Computed values

monoclinic calcium gallate(100) surface by r2SCAN => ionization potential (IP) 6.05 eV
Pr2Zr3O8Cl2(110) surface (space group Pbcn) by r2SCAN (remark: 4f levels left out) => ionization potential (IP) 6.82 eV
Mg3CdS4 (space group P-4m2), (114) surface by r2SCAN+rVV10 => ionization potential (IP) 6.52 eV
PN9S(100) surface (space group P2_1/c) by r2SCAN+rVV10 => ionization potential (IP) 6.94 eV
Sr4As2O(001) surface (space group I4/mmm) by r2SCAN+rVV10 => ionization potential (IP) 3.24 eV
Rb2Se2S (space group Cmc21), (110) surface by r2SCAN+rVV10 => ionization potential (IP) 3.98 eV
K3BrCl2(10-12) surface (space group P-3m1) by r2SCAN => ionization potential (IP) 6.12 eV
Na2CuTaSe4(110) surface (space group P-42m) by r2SCAN => ionization potential (IP) 4.73 eV